Relaxed structures from a DFT study of N on Si's site at the Si core of the 90° Shockley partial in SiC (F-43m)

They can include metastable forms and reference structures, such as a clean host or a free molecule. Learned potentials proposed many of the starting structures, and made any amorphous part.

The defect in the dipole's cell (C288NSi287, charge +1), relaxed in r2SCAN with forces of up to 0.16 eV/Å left:
576
Lattice="15.0888 -15.1411 0.0158 16.9147 15.1411 -0.0209 0 0 12.3218" pbc="T T T"
Si 17.465 -12.283 0.011
C 12.056 -10.413 0.012
Si 13.838 -9.776 0.01
C 8.443 -7.878 0.019
C 13.824 -7.88 0.008
Si 15.609 -7.253 0.005
Si 10.24 -7.236 0.009
C 15.643 -5.362 0.005
C 20.93 -5.387 0.004
Si 22.702 -4.788 0.019
Si 6.62 -4.668 0.013
Si 12.085 -4.708 0.007
C 22.753 -2.903 0.021
C 27.848 -2.915 0.006
C 12.176 -2.811 0.009
C 6.565 -2.745 0.009
Si 2.883 -2.195 0.015
Si 14.018 -2.197 0.004
C 2.631 -0.307 0.035
C 14.252 -0.311 0.007
Si 0.819 0.324 0.005
C 16.266 2.211 -0.005
C 27.271 2.159 0.006
Si 29.046 2.831 -0.005
C 18.152 4.735 -0.001
C 23.549 4.683 0.029
C 12.862 4.763 -0.003
Si 25.352 5.332 0.006
Si 14.628 5.379 -0.002
Si 19.951 5.357 0.004
C 9.344 7.241 -0.009
C 14.636 7.256 0.003
C 19.972 7.26 0.002
Si 11.107 7.855 0.014
Si 16.403 7.889 -0.002
Si 21.763 7.896 0.008
C 11.084 9.716 0.044
C 16.367 9.776 -0.005
C 21.747 9.81 -0.001
Si 12.83 10.357 0.003
Si 18.132 10.411 -0.006
C 18.039 12.301 -0.013
Si 14.474 12.909 -0.017
Si 6.128 0.402 0.053
Si 10.752 0.558 0.145
Si 23.543 2.756 0.064
Si 24.523 -2.324 0.169
C 25.056 -0.5 0.605
N 8.952 0.682 0.777
C 26.592 -0.493 1.316
C 8.543 2.128 1.306
C 13.058 -12.934 1.547
C 14.741 -10.405 1.549
C 20.04 -10.374 1.529
Si 16.508 -9.77 1.546
C 11.13 -7.884 1.55
C 16.493 -7.884 1.544
C 21.783 -7.9 1.533
Si 12.929 -7.251 1.549
Si 18.263 -7.252 1.541
Si 23.55 -7.298 1.545
C 18.292 -5.371 1.541
C 12.962 -5.347 1.55
Si 20.068 -4.757 1.542
Si 9.362 -4.658 1.522
Si 14.769 -4.729 1.546
C 20.148 -2.873 1.537
C 14.869 -2.835 1.547
C 9.402 -2.716 1.486
Si 16.689 -2.206 1.537
Si 11.302 -2.143 1.531
C 22.167 -0.384 1.487
C 16.917 -0.319 1.522
Si 13.43 0.34 1.541
Si 18.75 0.31 1.495
Si 30.178 0.313 1.512
C 3.275 2.229 1.532
C 13.626 2.224 1.535
C 18.953 2.198 1.525
Si 20.791 2.803 1.531
Si 4.995 2.903 1.51
Si 10.218 2.948 1.507
Si 15.415 2.851 1.536
C 15.49 4.737 1.538
C 20.845 4.71 1.542
C 26.244 4.667 1.54
C 10.215 4.787 1.526
Si 6.709 5.382 1.496
Si 11.991 5.38 1.538
Si 17.273 5.369 1.538
C 17.292 7.26 1.539
Si 13.749 7.873 1.544
Si 19.073 7.892 1.54
C 13.716 9.75 1.546
C 19.047 9.79 1.536
Si 15.465 10.396 1.536
Si 20.827 10.433 1.538
C 15.376 12.282 1.524
Si 17.114 12.931 1.524
C 16.897 14.822 1.52
Si 14.819 -12.294 1.55
Si 11.132 -9.803 1.553
Si 7.544 -7.23 1.561
C 23.544 -5.45 1.555
C 7.55 -5.29 1.552
Si 25.293 -4.839 1.622
C 3.838 -2.809 1.559
Si 21.923 -2.275 1.551
Si 26.966 -2.329 1.554
Si 5.621 -2.141 1.57
C 5.356 -0.258 1.606
C 11.618 -0.266 1.553
Si 3.489 0.346 1.561
Si 26.27 2.727 1.552
Si 22.653 5.328 1.567
C 11.988 7.24 1.551
C 22.668 7.255 1.551
C 25.264 -2.996 1.713
C 24.383 2.107 1.656
Si 23.917 0.231 1.868
C 29.283 -0.335 3.012
Si 21.334 0.267 3.015
Si 27.404 0.265 2.963
Si 7.623 2.832 2.971
C 7.608 4.723 3.001
C 15.724 -12.926 3.089
Si 17.471 -12.284 3.089
C 12.052 -10.421 3.09
C 17.4 -10.403 3.085
Si 13.835 -9.781 3.088
Si 19.154 -9.762 3.076
C 8.441 -7.884 3.098
C 13.823 -7.885 3.087
C 19.135 -7.892 3.079
Si 15.608 -7.255 3.084
Si 20.9 -7.283 3.072
Si 10.236 -7.233 3.087
C 15.643 -5.365 3.083
C 20.906 -5.424 3.08
C 10.254 -5.302 3.079
Si 22.671 -4.849 3.088
Si 6.649 -4.651 3.1
Si 12.076 -4.7 3.088
Si 17.43 -4.736 3.08
C 22.675 -3.023 3.087
C 27.851 -2.903 3.101
C 12.148 -2.794 3.093
C 17.529 -2.849 3.077
C 6.643 -2.682 3.102
Si 2.875 -2.199 3.091
Si 14.009 -2.192 3.087
Si 19.322 -2.226 3.074
Si 8.572 -2.137 3.069
C 2.641 -0.307 3.088
C 14.244 -0.305 3.089
C 19.537 -0.337 3.052
Si 0.831 0.324 3.071
Si 16.077 0.325 3.072
Si 10.813 0.38 3.082
C 16.272 2.211 3.072
C 21.654 2.155 3.094
C 27.246 2.164 3.065
C 5.848 2.318 3.06
C 11.003 2.253 3.061
Si 18.08 2.839 3.069
Si 29.035 2.82 3.061
Si 12.785 2.862 3.075
C 12.844 4.738 3.079
C 18.155 4.734 3.075
C 23.545 4.681 3.128
Si 25.352 5.326 3.087
Si 9.348 5.386 3.063
Si 14.619 5.366 3.079
Si 19.954 5.356 3.081
C 9.339 7.24 3.075
C 14.63 7.246 3.082
C 19.976 7.263 3.08
Si 11.108 7.844 3.098
Si 16.398 7.884 3.079
Si 21.77 7.901 3.087
C 11.092 9.696 3.126
C 16.364 9.772 3.076
C 21.762 9.826 3.079
Si 12.828 10.358 3.092
Si 18.128 10.407 3.074
C 18.034 12.298 3.065
Si 14.468 12.917 3.056
C 9.13 -0.366 3.209
Si 6.028 0.481 3.18
Si 23.531 2.756 3.184
Si 24.356 -2.349 3.265
C 23.841 -0.515 3.731
C 22.299 -0.504 4.402
Si 8.15 0.513 4.392
C 26.735 -0.38 4.547
C 13.044 -12.937 4.622
Si 14.813 -12.299 4.627
C 14.737 -10.408 4.629
C 20.041 -10.376 4.618
Si 11.15 -9.782 4.631
Si 16.506 -9.773 4.625
C 11.14 -7.873 4.626
C 16.49 -7.887 4.624
C 21.788 -7.905 4.602
Si 18.26 -7.256 4.618
Si 23.551 -7.288 4.629
Si 7.542 -7.241 4.641
Si 12.934 -7.247 4.626
C 18.286 -5.377 4.621
C 23.546 -5.434 4.639
C 7.547 -5.31 4.639
C 12.967 -5.347 4.623
Si 20.061 -4.771 4.617
Si 9.363 -4.685 4.639
Si 14.772 -4.728 4.623
C 20.133 -2.896 4.617
C 3.814 -2.831 4.628
C 14.875 -2.837 4.62
Si 21.904 -2.331 4.608
Si 26.961 -2.272 4.631
Si 5.583 -2.164 4.637
Si 16.69 -2.205 4.617
C 16.915 -0.318 4.611
Si 3.438 0.341 4.638
Si 13.423 0.347 4.64
Si 18.728 0.314 4.596
Si 30.158 0.31 4.571
C 3.269 2.228 4.616
C 13.63 2.224 4.616
C 18.941 2.203 4.613
C 8.449 2.317 4.566
Si 15.42 2.849 4.613
Si 20.771 2.817 4.618
Si 26.34 2.806 4.637
Si 4.994 2.902 4.615
Si 10.202 2.915 4.605
C 15.491 4.736 4.617
C 20.837 4.718 4.626
C 26.28 4.711 4.623
C 10.218 4.772 4.605
Si 22.645 5.336 4.649
Si 6.713 5.369 4.567
Si 11.987 5.376 4.623
Si 17.274 5.365 4.617
C 11.989 7.238 4.635
C 17.29 7.256 4.618
C 22.663 7.255 4.632
Si 13.75 7.87 4.624
Si 19.07 7.885 4.62
C 13.719 9.744 4.625
C 19.039 9.78 4.615
Si 15.465 10.398 4.615
Si 20.816 10.417 4.618
C 15.375 12.288 4.602
Si 17.115 12.932 4.603
C 16.899 14.825 4.585
Si 25.302 -4.827 4.68
C 25.279 -2.975 4.737
C 9.398 -2.76 4.655
Si 11.286 -2.155 4.656
C 5.215 -0.288 4.673
C 11.556 -0.265 4.685
C 24.557 2.141 4.74
Si 24.988 0.258 4.952
C 7.788 -0.305 6.043
Si 21.506 0.258 6.045
Si 20.912 -7.264 6.148
Si 8.316 -2.161 6.126
Si 19.332 -2.224 6.149
C 19.62 -0.34 6.099
C 29.368 -0.338 6.127
Si 16.081 0.325 6.148
Si 27.57 0.264 6.081
C 21.685 2.156 6.136
C 5.878 2.254 6.147
Si 7.587 2.947 6.102
C 7.583 4.792 6.119
Si 9.348 5.395 6.142
C 18.037 12.3 6.147
Si 14.475 12.909 6.143
C 15.718 -12.926 6.169
Si 17.465 -12.284 6.17
C 12.056 -10.413 6.173
C 17.401 -10.399 6.164
Si 13.838 -9.776 6.171
Si 19.154 -9.746 6.154
C 8.443 -7.885 6.181
C 13.823 -7.88 6.169
C 19.142 -7.875 6.156
Si 15.608 -7.252 6.166
Si 10.242 -7.247 6.171
C 15.642 -5.36 6.166
C 20.93 -5.389 6.158
C 10.272 -5.336 6.163
Si 22.702 -4.788 6.177
Si 6.599 -4.707 6.179
Si 12.088 -4.716 6.166
Si 17.431 -4.734 6.161
C 22.753 -2.903 6.181
C 27.849 -2.914 6.167
C 6.522 -2.815 6.178
C 12.187 -2.821 6.165
C 17.531 -2.844 6.159
Si 2.88 -2.199 6.176
Si 14.026 -2.197 6.163
C 2.641 -0.308 6.188
C 14.276 -0.312 6.159
Si 0.822 0.324 6.162
Si 6.034 0.365 6.207
C 16.272 2.212 6.155
C 27.271 2.159 6.166
C 11.073 2.349 6.152
Si 18.076 2.842 6.152
Si 23.542 2.754 6.225
Si 29.047 2.83 6.155
Si 12.827 2.904 6.158
C 18.151 4.733 6.159
C 23.548 4.68 6.19
C 12.868 4.768 6.162
Si 25.351 5.328 6.167
Si 14.632 5.381 6.16
Si 19.949 5.353 6.165
C 9.343 7.244 6.153
C 14.638 7.258 6.164
C 19.966 7.251 6.163
Si 11.107 7.856 6.176
Si 16.403 7.889 6.159
Si 21.755 7.882 6.17
C 11.084 9.717 6.205
C 16.366 9.777 6.156
C 21.73 9.785 6.161
Si 12.83 10.358 6.164
Si 18.13 10.409 6.155
Si 24.523 -2.324 6.329
Si 10.914 0.507 6.285
C 25.056 -0.499 6.766
Si 8.801 0.515 7.345
C 26.592 -0.492 7.476
C 9.408 -2.74 7.628
C 22.166 -0.383 7.647
C 8.453 2.328 7.615
C 13.059 -12.934 7.708
Si 14.82 -12.294 7.712
C 14.743 -10.405 7.709
C 20.035 -10.367 7.686
Si 11.132 -9.804 7.716
Si 16.51 -9.771 7.706
C 11.131 -7.886 7.714
C 16.494 -7.884 7.704
C 21.779 -7.88 7.69
Si 12.929 -7.251 7.712
Si 18.265 -7.252 7.7
Si 23.549 -7.288 7.705
Si 7.544 -7.236 7.724
C 18.293 -5.371 7.7
C 23.544 -5.443 7.715
C 7.55 -5.301 7.714
C 12.963 -5.347 7.714
Si 20.069 -4.758 7.7
Si 9.367 -4.669 7.68
Si 14.769 -4.727 7.708
C 20.147 -2.873 7.696
C 3.826 -2.816 7.721
C 14.87 -2.832 7.711
Si 21.922 -2.274 7.711
Si 26.967 -2.327 7.715
Si 5.606 -2.152 7.737
Si 11.331 -2.152 7.692
Si 16.689 -2.204 7.699
C 11.739 -0.295 7.746
C 16.917 -0.317 7.687
Si 3.479 0.345 7.734
Si 13.488 0.334 7.716
Si 18.75 0.31 7.658
Si 30.182 0.314 7.673
C 3.264 2.229 7.694
C 13.646 2.223 7.697
C 18.954 2.198 7.687
Si 26.27 2.727 7.713
Si 20.792 2.803 7.693
Si 4.982 2.908 7.677
Si 15.425 2.853 7.698
Si 10.204 2.958 7.679
C 15.495 4.739 7.699
C 20.845 4.708 7.703
C 26.244 4.667 7.702
C 10.222 4.802 7.691
Si 22.653 5.326 7.729
Si 6.697 5.41 7.658
Si 11.993 5.388 7.7
Si 17.276 5.369 7.699
C 11.992 7.248 7.713
C 17.292 7.26 7.7
C 22.667 7.251 7.712
Si 13.752 7.877 7.705
Si 19.072 7.89 7.701
C 13.718 9.753 7.708
C 19.043 9.787 7.698
Si 15.467 10.398 7.697
Si 20.821 10.427 7.699
C 15.377 12.284 7.685
Si 17.117 12.932 7.687
C 16.906 14.824 7.681
Si 25.294 -4.835 7.783
C 5.326 -0.262 7.79
C 24.383 2.107 7.817
C 25.265 -2.993 7.874
Si 23.916 0.232 8.028
C 9.094 -0.277 9.04
Si 27.405 0.266 9.124
C 17.4 -10.402 9.247
Si 13.836 -9.781 9.25
Si 19.152 -9.758 9.238
C 13.824 -7.884 9.249
C 19.135 -7.888 9.24
Si 15.609 -7.255 9.245
Si 20.898 -7.274 9.236
C 15.644 -5.364 9.245
C 20.905 -5.419 9.242
C 10.255 -5.297 9.244
Si 22.671 -4.845 9.249
Si 17.431 -4.736 9.242
C 22.675 -3.02 9.247
C 17.53 -2.848 9.24
Si 19.322 -2.227 9.236
Si 8.595 -2.105 9.195
C 19.536 -0.338 9.215
C 29.286 -0.334 9.172
Si 0.834 0.325 9.24
Si 16.085 0.326 9.249
Si 21.334 0.267 9.178
Si 10.854 0.358 9.247
C 11.017 2.245 9.21
C 16.278 2.212 9.237
C 27.247 2.165 9.226
C 5.829 2.352 9.226
Si 18.083 2.841 9.232
Si 29.036 2.82 9.223
Si 12.792 2.863 9.229
Si 7.579 2.964 9.151
C 12.849 4.74 9.238
C 18.158 4.735 9.237
C 7.582 4.811 9.19
Si 25.352 5.327 9.25
Si 9.345 5.41 9.224
Si 14.622 5.368 9.238
Si 19.956 5.358 9.242
C 14.632 7.248 9.243
C 9.341 7.258 9.237
C 19.978 7.265 9.241
Si 16.4 7.885 9.24
Si 21.772 7.904 9.247
C 16.365 9.773 9.238
C 21.765 9.83 9.239
Si 18.129 10.408 9.236
C 18.034 12.299 9.229
Si 14.47 12.919 9.217
C 15.722 -12.925 9.252
Si 17.469 -12.285 9.255
C 12.053 -10.421 9.252
C 8.442 -7.882 9.262
Si 10.236 -7.23 9.252
Si 12.077 -4.698 9.255
Si 6.653 -4.64 9.258
C 27.852 -2.9 9.262
C 12.154 -2.793 9.266
C 6.649 -2.667 9.256
Si 2.875 -2.197 9.256
Si 14.013 -2.188 9.255
C 2.646 -0.305 9.266
C 14.261 -0.303 9.281
C 21.654 2.155 9.256
Si 23.532 2.756 9.346
C 23.545 4.682 9.291
Si 11.111 7.853 9.258
C 11.094 9.703 9.287
Si 12.83 10.362 9.253
Si 24.356 -2.347 9.426
Si 6.019 0.504 9.375
C 23.841 -0.513 9.892
Si 8.128 0.538 10.377
C 22.3 -0.503 10.564
C 26.736 -0.379 10.708
Si 30.157 0.311 10.733
C 8.447 2.339 10.662
Si 10.197 2.921 10.737
Si 6.704 5.4 10.746
C 16.896 14.825 10.748
C 13.043 -12.937 10.785
Si 14.812 -12.299 10.79
C 14.738 -10.408 10.791
C 20.036 -10.362 10.787
Si 11.15 -9.78 10.793
Si 16.506 -9.773 10.787
C 11.14 -7.869 10.79
C 16.491 -7.887 10.786
C 21.783 -7.883 10.778
Si 18.261 -7.256 10.781
Si 23.55 -7.281 10.793
Si 7.544 -7.23 10.802
Si 12.935 -7.245 10.789
C 18.288 -5.377 10.783
C 23.546 -5.428 10.802
C 7.552 -5.292 10.798
C 12.968 -5.346 10.788
Si 20.062 -4.77 10.781
Si 25.303 -4.824 10.842
Si 9.361 -4.653 10.795
Si 14.773 -4.728 10.786
C 20.134 -2.896 10.78
C 3.825 -2.822 10.79
C 14.875 -2.838 10.787
C 9.395 -2.717 10.801
Si 21.905 -2.33 10.77
Si 26.962 -2.271 10.792
Si 16.691 -2.206 10.782
Si 5.594 -2.136 10.795
Si 11.274 -2.144 10.821
C 16.919 -0.319 10.782
Si 3.453 0.339 10.825
Si 18.731 0.313 10.763
Si 13.396 0.353 10.82
C 3.266 2.229 10.785
C 13.627 2.227 10.777
C 18.942 2.204 10.776
Si 15.419 2.85 10.774
Si 20.772 2.819 10.781
Si 26.341 2.807 10.799
Si 4.984 2.915 10.778
C 15.491 4.737 10.779
C 20.838 4.721 10.787
C 26.28 4.713 10.785
C 10.22 4.778 10.757
Si 22.647 5.341 10.811
Si 11.988 5.379 10.778
Si 17.275 5.367 10.778
C 11.99 7.241 10.794
C 17.292 7.258 10.78
C 22.666 7.263 10.793
Si 13.751 7.871 10.784
Si 19.074 7.889 10.781
C 13.72 9.745 10.787
C 19.045 9.785 10.776
Si 15.466 10.399 10.776
Si 20.823 10.428 10.777
C 15.375 12.288 10.764
Si 17.115 12.933 10.765
C 25.279 -2.973 10.899
C 5.228 -0.27 10.879
C 11.483 -0.246 10.885
C 24.558 2.142 10.902
Si 24.988 0.259 11.113
C 8.014 -0.117 12.228
Si 21.508 0.258 12.207
Si 27.569 0.264 12.242
Si 7.609 2.925 12.214
C 15.717 -12.925 12.333
C 17.4 -10.398 12.328
Si 19.152 -9.744 12.321
C 19.141 -7.873 12.323
Si 20.911 -7.261 12.32
C 10.267 -5.317 12.322
Si 17.432 -4.735 12.323
C 17.533 -2.846 12.321
Si 19.333 -2.224 12.312
Si 8.369 -2.073 12.305
C 19.624 -0.34 12.261
C 29.365 -0.338 12.288
Si 16.069 0.324 12.313
C 21.687 2.157 12.297
C 5.89 2.275 12.303
C 11.061 2.348 12.299
Si 18.074 2.843 12.314
Si 12.818 2.9 12.312
C 7.594 4.777 12.28
Si 9.35 5.391 12.296
